DFT results

r2SCAN with half a core hole predicts that an O atom (neighbours Ga at 1.81 Å (which has 4 O), Ga at 1.84 Å (4 O), Zn at 1.92 Å (4 O)) in amorphous InGaZnO4 cooled from the melt at 3 K/ps (pristine structure from quench run 4, 1 eV line broadening, absolute energy scale set by the measured peak of ZnO) (remark: such values missed their lab check; a learned potential made the glass) has an onset of the O K-edge absorption (where the cross-section reaches 0.25 Mb) of 533.01 eV, a centroid of the O K-edge absorption (over 528 to 548 eV) of 539.40 eV, a peak energy of the O K-edge absorption (1st of 3 peaks) of 536.6 eV, a peak energy of the O K-edge absorption (2nd of 3 peaks) of 539.5 eV and a peak energy of the O K-edge absorption (3rd of 3 peaks) of 542.7 eV.